At the r2SCAN level, a neutral vacancy on the Se sublattice (site 2 of 2) in Bi1 K1 Se2 (space group R3m, No. 160) (28-atom cell) shows an avg. 1NN radial relaxation around the defect (+ outward, − inward) of -0.036 angstrom and a largest displacement magnitude among host-lattice atoms of 0.209 angstrom.
According to optPBE-vdW, Nb substituting for Mg in rock-salt MgSe (space group Fm-3m) (1 in 16) has a net magnetic moment of the simulation cell (spin only) of 2.998 Bohr magnetons and a largest atomic spin magnetic moment of 1.958 Bohr magnetons.
At the PBEsol+DMFT level, Ag1 Cr1 Se4 Sn1 (space group Imma, No. 74) shows a maximum dynamically screened moment of a d shell in the paramagnetic state of 3.269 Bohr magnetons and a largest instantaneous d-shell moment m_inst of 3.482 Bohr magnetons.
At the r2SCAN level, Hf incorporated on the Ti sublattice (site 1 of 3) in Ga2 N3 Ti5 (space group R-3m, No. 166) (20% Hf) shows an a-axis length of 3.045 angstrom, a c of 47.57 angstrom, an average distance from the dopant site to its 6 nearest neighbors of 2.218 angstrom and a ΔV_atom/V_atom of 4.355 %.
At the PBEsol level, a neutral Al-on-Sb antisite defect in Al5 P4 Sb1 (space group I-4, No. 82) (40-atom cell, from the pure elements) shows an E_f of 3.08 eV.
According to PET-OMat-S (machine-learned potential), hcp Hf (0001) (10.0 Å film) has a surface energy γ of 1.84 J/m².
At the PET-OMat-S (machine-learned potential) level, Ca2 Sr2 Zn3 (0001) (space group R-3m, No. 166) (8.8 Å film) shows a surface energy γ of 0.14 J/m².
At the HSE06 level, Sb incorporated on the Nb sublattice in C1 Nb2 (space group P-3m1, No. 164) (1 in 18) shows a substitution energy of 3.21 eV.
According to PET-MAD-S 1.6 (machine-learned potential), Ta incorporated on the Zr sublattice in Al3 Hf2 Zr2 (space group P6/mmm, No. 191) (1 in 12) has a substitution energy of 0.74 eV.
According to r2SCAN, neutral Cu at an interstitial site in Cd3 Hg3 S2 Te4 (space group Pm, No. 6) (24-atom cell) has a largest displacement magnitude among host-lattice atoms of 0.480 angstrom.
According to WC, the (11-20) surface of MgCN2 (space group P63/mmc) (6.5 Å film) has an ionization energy of 5.40 eV.
At the LDA level, the (100) surface of ZrTiGeSi3 (space group C2) (8.7 Å film) (remark: doubtful: it includes the strain energy of another functional's geometry) shows a surface energy γ of 1.74 J/m².
At the MGGAC level, F3 Fr1 Mn1 (space group Pm-3m, No. 221) shows a largest atomic spin magnetic moment of 4.645 Bohr magnetons.
At the r2SCAN+D3(BJ) level, O substituting for N (site 2 of 3) in Ga6Al2N3As5 (space group P1) (1 in 6) (remark: doubtful) shows a net magnetic moment of the simulation cell (spin only) of 0.000 Bohr magnetons and a largest atomic spin magnetic moment of 0.000 Bohr magnetons.
According to r2SCAN-L, B4 Ti3 (space group C2/m, No. 12) has a density of states N(E) averaged over approximately EF ± 0.4 eV of 0.392 states/eV per atom.
According to HISS, Fe1 P1 Se1 (001) (space group P2₁/c, No. 14) (10.6 Å film) has a theoretical Eg (direct) of 1.616 eV.
At the HSE06 level, Al1 Ba1 Zn2 (11-20) (space group R3m, No. 160) (8.7 Å film) (remark: doubtful: it includes the strain energy of another functional's geometry) shows a surface energy γ of 0.59 J/m².
At the PBEsol+DMFT level, O12 Ru2 Y5 (space group C2/m, No. 12) shows a maximum dynamically screened moment of a d shell in the paramagnetic state of 1.858 Bohr magnetons and a largest instantaneous d-shell moment m_inst of 2.264 Bohr magnetons.
At the HSE12s level, Au1 In4 Ni2 (10-11) (space group R-3m, No. 166) (10.7 Å film) shows a WF of 3.91 eV.
At the r2SCAN level, Ba1 F4 Ni1 (010) (space group Cmc2₁, No. 36) (21.6 Å film) shows a net magnetization of 0.33 Bohr magnetons per atom.
According to HSEsol, Sb substituting for Sn in CoB2SnO6 (space group R-3) (1 in 4) (remark: doubtful) has a theoretical largest energy gap near the Fermi level of 1.472 eV.
At the mBEEF level, N2 Se1 Th2 (11-20) (space group P-3m1, No. 164) (8.0 Å film) shows an ionization energy of 4.30 eV.
At the AM05 level, Mo1 W6 (010) (space group Fmmm, No. 69) (8.9 Å film) shows a WF of 4.43 eV.
According to PBEsol, Lu1 O4 V1 (space group C2/c, No. 15) (remark: doubtful: it relaxed to a cell whose proportions differ from the given one's by over 8%) has a theoretical largest energy gap near the Fermi level of 2.502 eV and a theoretical HOMO-LUMO gap of 2.502 eV. As measured, Lu1 O4 V1 (I41/amd) has a band gap of 3.8 eV (single crystal).